First-principles data

Task: estimate the r²SCAN result for a (010)-oriented surface of orthorhombic LaYPd2In4 in Amm2 (d_slab = 9.1 Å).
Answer: calculated energy band gap 0.00 eV

Q: What does LDA give for a (0001)-oriented surface of rhombohedral Ni2Se3 in R-3c (d_slab = 13.0 Å)?
A: The calculated energy band gap is 0.00 eV.

Q: What does HISS+SOC give for a thin (100)-oriented layer of BaPt4Si4 (~13 Å thick, indexed on the ordered crystal's axes)?
A: The calculated energy band gap is 0.00 eV.

Task: estimate the optB88-vdW result for a two-dimensional crystal of trigonal SnO2 in P-3m1 (1 monolayer).
Answer: calculated energy band gap 2.41 eV
As measured, bulk SnO2 (P42/mnm) has a band gap of 3.5 eV (approximate).